formula; space group; theory; remark; calculated G0W0 band gap without excitonic effects [eV]
Ag2CdSiTeS3; Cm; G₀W₀@r2SCAN, before the exciton; -; 1.67
PbFCl-type dysprosium oxychloride; -; G₀W₀@r2SCAN, before the exciton; 4f levels left out; 7.23
CdGa2SiP4; I-42m; G₀W₀@r2SCAN, before the exciton; -; 2.27
RbCa2Mo2O8(OH)·H2O; Cm; G₀W₀@r2SCAN, before the exciton; -; 7.72
TiSi2O6; C2; G₀W₀@r2SCAN, before the exciton; -; 7.71
Ca2Ti3O8; C2/m; G₀W₀@r2SCAN, before the exciton; -; 4.89
TlBa2LaHf4O12; Pm; G₀W₀@r2SCAN, before the exciton; -; 5.08
Se16O31; C2; G₀W₀@r2SCAN, before the exciton; -; 3.58
magnesium antimonate; P321; G₀W₀@r2SCAN, before the exciton; -; 4.81
MgZnO2; Pna21; G₀W₀@r2SCAN, before the exciton; -; 4.74
TiV2MoO10; P21; G₀W₀@r2SCAN, before the exciton; -; 3.23
Mg5O4Te; P-421m; G₀W₀@r2SCAN, before the exciton; -; 3.25
Hf3TiO8; I-42m; G₀W₀@r2SCAN, before the exciton; -; 5.65
LuAlO3; Pnma; G₀W₀@r2SCAN, before the exciton; -; 8.77
RaBa3SrO(O2)4; P4/nmm; G₀W₀@r2SCAN, before the exciton; -; 4.73
α-lithium aluminate; -; G₀W₀@r2SCAN, before the exciton; -; 10.10